Computed values

formula; space group; system; functional; remark; vacuum work function [eV]
FeTa₅(1 1 0) slab; P4/mmm; thickness t = 9.0 Å; hybrid DFT (HSE06); -; 4.7
Ti4IrCu; -; (110) film, about 8 Å thick, with Au for the outermost Cu; DFT-PBEsol; -; 4.2
AuPt₂(1 1 0) slab; I4/mmm; thickness t = 9.9 Å; r²SCAN+SOC; -; 5.6
GaTa₄GeC₂(112̄0) slab; P6̄m2; thickness t = 4.7 Å; r²SCAN+SOC; doubtful: the k-mesh, or the interpolation on it, may be too coarse; 4.1
TiGe; Cmcm; (001) surface, 5.5 Å film; GAM; -; 3.8
V₂Ti₃N₄(0 0 1) slab; C2/m; thickness t = 12.4 Å; DFT-PBEsol; -; 3.8
In₂Pt₅(0 1 0) slab; Cccm; thickness t = 12.2 Å; hybrid DFT (HSE06); -; 4.8
Al₄PtRu(112̄0) slab; R3̄m; thickness t = 4.1 Å; DFT (r2SCAN); -; 4.4
MgLa2P2; -; (100) film, about 12 Å thick (on the ordered crystal's own axes), with Sm for the outermost La; DFT-PBEsol; -; 3.0
Ta8Ni; I4/mmm; (110) surface, 13.5 Å film; r²SCAN+rVV10; -; 5.0
In₃Rh₂(0001) slab; P3̄m1; thickness t = 16.4 Å; DFT (r2SCAN); -; 4.4
MoTiSeTe₃; C2/m; two-dimensional crystal, 1-layer; rVV10; doubtful; 5.1
ZnMg₃Ca(0 0 1) slab; P2₁/m; thickness t = 7.8 Å; hybrid DFT (HSE06); -; 3.1
HfOsAs; P-62m; (10-10) surface, 11.3 Å film; DFT-PBEsol; -; 3.9
Ta2Rh2In; -; (001) film, about 8 Å thick (on the ordered crystal's own axes), with Mo for the outermost Ta; rVV10; -; 4.7
CaAgGe2; P21/m; (010) surface, 6.4 Å film; DFT (LDA); -; 3.8